According to r2SCAN meta-GGA, a Ga atom (with a share of the trapped electrons; neighbours O at 1.86 and 1.98 Å; H at 1.63 Å; nearest metal Ga at 2.56 Å; 1.62 Å from the defect) at an O vacancy with one H 2.9 Å away (charge -1; as H on metal; the missing O was bonded to 3 Ga; the metals nearest to the vacant site are Ga at 1.5 Å, Ga at 1.6 Å, Ga at 2.1 Å, Ga at 3.1 Å and Ga at 3.5 Å) in amorphous Ga-Zn-O with Ga:Zn = 5:1 (remark: not checked against measurements; a learned potential made the glass; metals trap two of the electrons; without the cell's charged background, about 0.2 eV higher per unit of positive charge; with the core hole its sign may differ) has an initial-state chemical shift of the Ga 1s binding energy from its mean in the defect-free film of -0.03 eV and an initial-state Ga 1s core-level binding energy shift relative to the same atom in the defect-free structure of -0.26 eV.
According to r2SCAN meta-GGA, Ru at the coherent interface of Ir(111) with Ru(0001) (most stable site, one solute atom per 0.77 nm², matched at 1:1 surface cells, rotated by 0°, Ru strained by 0.5% and 0.5%) (remark: an idealized interface, with no sites tried inside the Ru) has a distance from the Ru solute to the nearest Ir atom of 2.70 Å, a Bader charge of the Ru solute of 0.37 e and a Ru solute Voronoi volume of 14.1 Å3.